hydroxyl-covered monoclinic ZrO2(-111) with a bridging OH density of 4.5 × 10¹⁴ cm⁻², surface Zr atom (bonded to 6 O, and to Cl of the adsorbate; 1.6 Å below the adsorbate-free surface's top heavy atom; one of 2 alike) beside reacted Si(nPr)Cl3 (split into C3H7Cl2Si (on O and Zr) and Cl (on Zr)), adsorption density 0.75 nm⁻² by PBEsol ΔSCF on r²SCAN+rVV10 geometries (remark: its lab check passed, but had no case like this; its calibration, in a metal, may not carry over; other products may be lower; less sure for a transition metal in a compound) -> Zr 3d5/2 XPS peak position on a binding-energy scale zeroed at the adsorbate-free surface's vacuum level and calibrated with one measured line 185.87 eV